| Compound | Space group | Case | Theory | Remark | γ_surf [J m-2] | experiment |
|---|---|---|---|---|---|---|
| Sc3InN4 | C2/m | (010) surface, 8.0 Å film | PBEsol | - | 2.6 | - |
| wurtzite boron phosphide (10-10) | - | d_slab = 11.0 Å | TPSS | doubtful: it includes the strain energy of another functional's geometry | 1.4 | - |
| GaAl2As2Sb (0 1 0) | Cm, No. 8 | d_slab = 4.2 Å | PBE | - | 0.5 | - |
| molybdenum monoarsenide (MoAs) | P6_3/mmc, No. 194 | (11-20) face, d_slab = 6.6 Å | MACE-MPA-0 (machine-learned potential) | - | 1.5 | - |
| YIr2Si2 (1 0 0) | I4/mmm, No. 139 | d_slab = 12.0 Å | r2SCAN | - | 2.2 | - |
| zincblende cadmium selenide (1 1 0) | - | d_slab = 8.7 Å | PET-MAD-S 1.6 (machine-learned potential) | - | 0.4 | - |
| BaCu2As2 (1 0 0) | I4/mmm, No. 139 | d_slab = 6.3 Å | rev-vdW-DF2 | doubtful: it includes the strain energy of another functional's geometry | 0.9 | - |
| RuAl2N3 (0 1 0) | Pmmn, No. 59 | d_slab = 8.3 Å | PBEsol | - | 1.4 | - |
| BaCo2As2 (1 0 1) | I4/mmm, No. 139 | d_slab = 7.3 Å | PBE | doubtful: it includes the strain energy of another functional's geometry | 0.8 | - |
| ordered PbSe0.5Te0.5 (11-20) | R-3m, No. 166 | d_slab = 4.5 Å | PET-MAD-S 1.6 (machine-learned potential) | - | 0.2 | - |
| cuprite copper(I) oxide (1 1 1) | - | d_slab = 7.5 Å | PBEsol | doubtful: it includes the strain energy of another functional's geometry | 0.9 | - |
| zircon-type ZrSiO4 (1 1 0) | - | d_slab = 4.7 Å | PBE | doubtful: it includes the strain energy of another functional's geometry | 1.1 | - |
| hcp Pb | P63/mmc | (0001) surface, 11.7 Å film | PW91 | doubtful: it includes the strain energy of another functional's geometry | 0.2 | Pb (Fm-3m): mean surface energy = 0.61 J/m² |
| BiSbSe3 | Pnma | (100) surface, 11.6 Å film | WC | doubtful: it includes the strain energy of another functional's geometry | 0.2 | - |
| Na3HF2 (0 0 1) | C2/m, No. 12 | d_slab = 12.7 Å | SevenNet-l3i5 (machine-learned potential) | - | 0.4 | - |
| TiSe | Pnma | (010) surface, 3.4 Å film | SevenNet-l3i5 (machine-learned potential) | - | 0.6 | - |
| hcp silver (0001) | - | d_slab = 7.2 Å | PBE | - | 0.8 | Ag (Fm-3m): mean surface energy = 1.13 J/m² (solid-vapor interface) |
| EuGe2-type barium disilicide (11-20) | - | d_slab = 8.2 Å | PBE | - | 0.5 | - |
| Mg3Au (0001) | P6_3/mmc, No. 194 | d_slab = 12.8 Å | EAM (force field) | - | 0.4 | - |
| GaAlSb2 | R3m | (11-20) surface, 6.5 Å film | SevenNet-0 (machine-learned potential) | - | 0.4 | - |
| Ti2N2O (0 1 0) | Cmc2_1, No. 36 | d_slab = 9.0 Å | PBEsol | - | 1.4 | - |
| Ga5AlN6 | P31m | (10-10) surface, 14.3 Å film | PBEsol+D3(BJ) | doubtful: it includes the strain energy of another functional's geometry | 2.4 | - |
| SrZn2N2 (11-20) | P-3m1, No. 164 | d_slab = 5.4 Å | r2SCAN | - | 1.3 | - |
| Ti3MoN2 (1 0 0) | Imm2, No. 44 | d_slab = 6.2 Å | r2SCAN | - | 2.0 | - |